Calculated properties

compound, symmetry, system, theory, remark, result
HZO, Pc, "antimony incorporated on the hafnium sublattice, net spin 1 μB at charge -4 and 0 μB at charge -5", DFT-r2SCAN, one charge is never the lowest (negative U); the same atoms are lower as another defect; an unsure charge correction, "generalized coordinate change ΔQ, charge states -4/-5 5.08 amu^½ Å; largest shift in atomic position between the relaxed -4 and -5 charge states 0.50 Å"
aniline adsorbed on bare zinc-blende ZnS(110), -, "coverage 0.82 per nm², intact", r²SCAN+rVV10, -, "q_ads (Bader, net) 0.11 e; adsorption-induced vacuum level shift -0.87 eV"
zero-bias junction of FE ZrO2(001) (Pca2_1) with Ti-terminated TiN(111) on both sides, -, "8 cation planes thick, rock-salt TiN strained to fit the film, abrupt single-domain model, polarization counted from cubic fluorite, with 1 O removed for each outermost cation at its top interface, polarized toward the top interface, at the interface that the polarization points away from", r²SCAN+rVV10, not checked against measurements; the film became distorted at an interface, 2D density of O(film)···Ti(electrode) close contacts 22.5 per nm²; shortest contact distance between film O and electrode Ti atoms 2.07 Å; ⟨d⟩ of O(film)–Ti(electrode) contacts 2.15 Å; 2D density of Zr(film)···Ti(electrode) close contacts 25.0 per nm²; shortest contact distance between film Zr and electrode Ti atoms 2.90 Å; ⟨d⟩ of Zr(film)–Ti(electrode) contacts 3.42 Å
Al2O3/GaN(0001), -, Ga atom (bonded to 4 N at 1.85 to 1.98 Å; 3.1 Å from the defect's centre; 4.2 Å into the GaN from the interface at the N face (000-1) of GaN) at a Ga vacancy (charge -2; spin moment 1 μB; 4.2 Å into the GaN from the interface at the N face (000-1) of GaN) in a stack, r²SCAN ΔSCF on HSE06 geometries, atoms' shifts narrowly missed their lab check; one small model of the interface; the glass has partly ordered; the mean of any spin-split line, Ga 2p binding energy shift referenced to the average in the interior of defect-free GaN -1.08 eV
a-Ga-Zn-O (cation ratio Ga:Zn = 5:1), -, "Zn atom (bonded to 4 O; 2.87 Å from the defect) at interstitial H (charge +1; as a hydroxyl; nearest metals Ga at 2.4 Å, Ga at 2.4 Å, Ga at 2.8 Å, Zn at 2.9 Å and Ga at 3.0 Å)", DFT-r2SCAN, "not checked against measurements; a learned potential made the glass; without the cell's charged background, about 0.2 eV higher per unit of positive charge; with the core hole its sign may differ", initial-state ΔBE(Zn 1s) vs. the Zn mean in the defect-free film 0.15 eV; initial-state Zn 1s core-level shift (CLS) from the same atom's binding energy in the pristine structure 0.18 eV
hexagonal aluminum nitride, P6_3mc, "(10-10) cleavage through a layer of substitutional Te on N sites, wurtzite structure, 1.62 Te per nm² or 1 per 4 primitive cells of the plane, neutral cell, cut between atomic planes 1.79 Å apart, with Al and N outermost on both sides", DFT-r2SCAN, -, maximum atomic moment m_max in the large-separation limit of rigid cleavage 0.07 μB
pre-reaction complex of the gas-phase insertion WBr5 + GeH2 → W(GeH2Br)Br4, -, doublet, PW6B95-D3(BJ)//ωB97X-D3(BJ), not checked against measurements; strong spin-orbit coupling is left out, enthalpy relative to the separated reactants at 298 K -136.1 kJ mol⁻¹
Mo monomer on Al(111) with a quarter of the first-layer atoms replaced by Zr, -, -, RPBE, "the same calculation in r2SCAN+rVV10 missed its lab check on metal adatoms; the adatom is metastable, as it's lower once it enters or rearranges the surface; functionals disagree on its spin; the added element's arrangement is assumed", "adatom adsorption energy, E_ads = E(slab+atom) − E(slab) − E(atom) -2.209 eV"
"GaAlAs2:Mg (P-4m2, [Mg] = 6.8×10²⁰ cm⁻³, 6.25% of Al sites)", -, "ordered alloy, periodic array of neutral dopants, at the undoped r2SCAN lattice", DFT-r2SCAN, not checked against measurements, spin-orbit correction to the Fermi level's depth below the valence band maximum of the undoped host with rigid bands at the same hole density 0.087 eV
"Si0.5Ge0.5(100) with OH bonded to each dimer's Si and H bonded to its Ge, alternating from side to side along the dimer row", -, "band of the bend of GeH bonded to Ge and two Si (2 modes per cell) at the reacting site before the step O-H* + SiMe3(NMe2) → O-SiMe3* + HNMe2, 1.2 nm² cell", r²SCAN+rVV10, one random arrangement of the alloy, intensity-weighted mean harmonic frequency 562 cm^-1; harmonic vibrational frequency upon H-to-D isotopic substitution 401 cm^-1
"thermal ALD of Ti5Si3 on Si/Ti-terminated Ti5Si3(0001) from TiI4, then SiH4", -, "doses: 10 Pa for 2 s then 100 Pa for 10 s, with 5 s purges", a mean-field microkinetic model on r²SCAN+rVV10//rev-vdW-DF2 (worse than guessing on published processes), "this model missed its lab check; near this end, growth may be false, as it's under a layer whose volatility is assumed", "T_low of the atomic layer deposition window, scanned from 50 to 400 °C 250 °C"
alpha-Al2O3, R-3c, "Zn on Al's site, net spin 1 μB at charge 0 and 0 μB at charge -1", DFT-r2SCAN, "from an extrapolated curve; such barriers missed their lab check, and real ones can be far lower", "ΔEb for hole capture, q = -1 (classical, from potential energy curves along the configuration coordinate) 0.00 eV; ΔEb for h⁺ capture (Marcus), initial charge state -1 0.00 eV"
one Si atom on free-standing monolayer h-BN with a single B vacancy, -, where it lands, RPBE-D3(0) on r²SCAN+rVV10 geometries, -, net magnetic moment 1 μB
"elementary step SiF2CH3* → CH3* + SiF2* over (Ni,Si)-terminated NiSi(010) indexed with b < a < c", -, -, RPBE//rev-vdW-DF2, not checked against measurements, reaction energy with each species adsorbed separately -0.24 eV
interphase-boundary diffusion of Si along coincidence-matched Rh(111)/Al-terminated α-Al2O3(0001), -, "matched at 3:1 surface cells, rotated by 30°, Al2O3 strained by -2.2% and -2.2%", DFT-r2SCAN, this method missed its lab check; an idealized interface; the cell's two interfaces act on each other across the thin layer, "segregation energy from the Rh lattice interior, most stable bulk site as reference (negative = stable segregation) -0.43 eV"
Tb-doped monoclinic ZrO2 (P21/c) with Tb on 18.8% of cation sites and charge-compensating vacancies on 4.69% of O sites, -, "stress-free, one quasi-random Zr26Tb6O61 cell", DFT (LDA), not checked against measurements, orientationally averaged ε∞ 5.05